DFT results

1. bimolecular gas-phase exchange Rh(CH₂CHCH₂)₃ + GeH₄ → RhH(CH₂CHCH₂)₂ + GeH₃CH₂CHCH₂: PW6B95-D3(BJ)//ωB97X-D3(BJ) (remark: not checked against measurements) enthalpy change of the reaction at 298 K 38.3 kJ mol⁻¹
2. the product complex of the gas-phase ligand exchange PtF6 + SiH2Cl2 → PtClF5 + SiH2ClF, triplet: ωB97X-D3(BJ) Si–F distance (bond formed in the reaction) 1.59 Å, MBO(Si–F) for the bond formed during the reaction 1.21